Simulation summary

Within r2SCAN, LaFe3Si2 in P6/mmm is found to have a largest local moment of 2.43 Bohr magnetons, a μ_0M_s of 0.00 T, a magnitude of the spin polarisation P at the Fermi energy of 0.00 % and a min(E$_{non}$-FM) − E$_{FM}$ of -95 meV per magnetic atom.
NaSn$_2$F$_9$ (sodium tin fluoride) in P-3c1, No. 165 was studied in DD-r2SCANH with spin-orbit coupling, where its computed bandgap equals 10.19 eV.
Within r2SCAN, Li$_2$BeSiSe$_4$ in I-4, No. 82 is found to have a shear modulus μ of 23 GPa and a tensile modulus of 58 GPa.
The (0001) surface plane of KSc$_6$Hf$_2$N$_9$ (potassium scandium hafnium nitride) in P-3m1, No. 164 was studied in r2SCAN (remark: may be polar), where its E$_{surf}$ equals 2.24 J/m².
Ta$_3$Co$_{16}$ intermetallic in R3, No. 146 was studied in r2SCAN, where its mass per unit volume equals 11.05 g/cm³, its cohesive energy equals 5.22 eV/atom and its density of states at the Fermi energy equals 0.733 per eV per atom.
ZnHfO$_3$ (zinc hafnium oxide) in R3c, No. 161 was studied in HSE06, where its cell volume per atom equals 11.6 A^3/atom.
Li$_2$HfO$_3$ (lithium hafnium oxide) in C2/c, No. 15 was studied in r2SCAN, where its net magnetic moment μ equals 0.00 μB/atom.
Within HSEsol, Ba23CdIn16P32 in P2 (no spin) is found to have a mass per unit volume of 4.85 g/cm³.
In$_2$WO$_4$ (indium tungsten oxide) in I4/mmm, No. 139 was studied in r2SCAN, where its mass per unit volume equals 6.76 g/cm³, its decomposition energy ΔE$_d$ (compound minus competing phases) equals 218 meV atom⁻¹, its cohesive energy equals 5.02 eV/atom and its density of states at the Fermi energy equals 0.10 per eV per atom.
Within r2SCAN+rVV10, NaMg2AlTe4 in P-42m is found to have a mass per unit volume of 3.79 g/cm³, a decomposition energy ΔE$_d$ (compound minus competing phases) of 57 meV atom⁻¹ and a cohesive energy of 3.17 eV/atom.
Ba$_6$Sc$_2$Ti$_4$O$_{17}$ (barium scandium titanium oxide) in P6$_3$/mmc, No. 194 was studied in HSE06, where its cell volume per atom equals 14.7 A^3/atom.
Within r2SCAN, NaBiTe$_2$ (sodium bismuth telluride) in R-3m, No. 166 is found to have a cell volume per atom of 33.0 A^3/atom.
GdTaO$_4$ (gadolinium tantalum oxide) in P2$_1$/c, No. 14 was studied in r2SCAN, where its E$_{form}$ equals -3.50 eV/atom.
Within r2SCAN, PbHf$_4$SnN$_3$ (lead hafnium tin nitride) in R3m, No. 160 is found to have a bulk modulus B of 79 GPa.
Cs$_2$Ga$_2$TeSe$_3$ in P1, No. 1 was studied in HSE06, where its computed bandgap equals 3.06 eV.
BaCeO2(O2) in P42/mmc was studied in r2SCAN, where its shear modulus μ equals 60 GPa and its tensile modulus equals 154 GPa.
LiNbO3-type MgSnO$_3$ was studied in DD-RSH-CAM with spin-orbit coupling, where its computed DD-RSH-CAM minimum direct gap minus fundamental gap equals 0.10 eV.
The (10-12) surface plane of Mn$_3$Co$_2$As$_5$ (manganese cobalt arsenide) in P6$_3$/mmc, No. 194 was studied in r2SCAN, where its workfunction equals 4.89 eV.
The (021) surface plane of Cu$_3$BSe$_3$ in Pnma, No. 62 was studied in r2SCAN+rVV10, where its E$_{surf}$ equals 0.39 J/m².
The (010) surface of Na2SrTeI2 in Ibam (against: InP) was studied in HSE06, as a correction to r2SCAN+rVV10, where its IP (HSE06) equals 5.32 eV and its electron affinity (EA) from the HSE06 hybrid functional equals 1.69 eV.
Within PBEsol, at the excited state's structure, Ca3Gd9Al13Si7O44N4 in C2 is found to have a Ce³⁺ 5d level depth below the CBM of 0.75 eV.
Zr2CO in R-3m was studied in r2SCAN, where its E$_{form}$ equals -1.97 eV/atom.
Within r2SCAN+rVV10, the neutral point defect $\mathrm{V_{S}}$ in SrMgMo$_6$S$_8$ (strontium magnesium molybdenum sulfide) in P1, No. 1 (under sulfur-rich conditions) is found to have a formation energy E$_f$ of 3.52 eV.
HgZn4BeTe6 in C222 was studied in r2SCAN+rVV10, where its bulk modulus B equals 52 GPa.